- indium gallium zinc oxide (InGaZnO$_4$) (P2/m), Sb-for-Ga substitution, Ga and Zn ordered in rows, charge +1, spin 1/2, about Cs symmetry, nucleus: In with 6 O at 2.15 to 2.27 Å, 3.78 Å from the atom with the most spin: PBEsol on HSE06 geometries (remark: this charge is never the stable one) indium-115 quadrupole coupling constant eQV_zz/h 204 MHz, spin density integrated over the atom's Voronoi cell 0.005 electrons
- bixbyite indium sesquioxide, pair made of a vacancy on the In sublattice and a Ti-for-In substitution, charge -1, spin 1/2, on the In site with 6 O at a mean 2.18 Å and the In site with 6 O at a mean 2.19 Å, about C1 symmetry, nucleus: In with 6 O at 2.10 to 2.27 Å, 2.27 Å from the atom with the most spin: r2SCAN on HSE06 geometries (remark: this charge is never the stable one) indium-115 quadrupole coupling constant eQV_zz/h -97.8 MHz, spin density integrated over the atom's Voronoi cell -0.006 electrons